Computed values

At the r²SCAN+rVV10 level, the reaction O-Al(OiPr)2* + H2O → O-Al(OH)(OiPr)* + iPrOH (co-reactant's ligand exchange; following O-H* + Al(OiPr)3 → O-Al(OiPr)2* + iPrOH; the grafted Al is bonded to one O and one OH of the surface) on hydroxylated α-cristobalite SiO2(101) (single silanols, 4.9 OH/nm²) (1.63 nm² cell) (remark: this method missed its lab check on barriers; the path ends above the lowest product, and the step's own rise may be far lower) shows an overall barrier (largest rise from any state to a later one, desorption included) of 2.27 eV.
At the r²SCAN+rVV10 level, the ligand transfer F* + SiCl4 → Cl* + SiFCl3, which hands Cl to a top Zr atom (originally bonded to 5 F and 3 O; already with 1 Cl in place of as many F) on fluorinated monoclinic ZrO2(-111), with 18.0 F per nm² (1.33 nm² cell) (remark: this method missed its lab check on barriers; a higher saddle may lie on the way; the product has a lower form; the starting surface has a lower form; the surface is metastable, as it has a lower form) shows an overall barrier (largest rise from any state to a later one, desorption included) of 1.62 eV.
According to rev-vdW-DF2//r²SCAN+rVV10, the reaction O-H* + O-Al(acac)2* → (O)2Al(acac)* + Hacac (later ligand exchange; following O-H* + Al(acac)3 → O-Al(acac)2* + Hacac; the grafted Al is bonded to one O and two OH of the surface) on (0001) surface of α-Al2O3, hydroxylated with 15.3 bridging OH per nm² (1.37 nm² cell) (remark: r2SCAN+rVV10 missed its lab check on barriers; the path ends above the lowest product, and the step's own rise may be far lower) has an overall barrier (largest rise from any state to a later one, desorption included) of 1.67 eV.
At the r²SCAN+rVV10 level, the reaction O-H* + SiH3(NiPr2) → O-SiH3* + HNiPr2 (first ligand exchange) on m-HfO2(-111) carrying 2.3 terminal OH/nm², 2.3 bridging OH/nm² and 2.3 H2O/nm² (1.31 nm² cell) (remark: this method missed its lab check on barriers; a higher saddle may lie on the way; the by-product is still bonded; the path ends above the lowest product, and the step's own rise may be far lower) shows an overall barrier (largest rise from any state to a later one, desorption included) of 0.94 eV.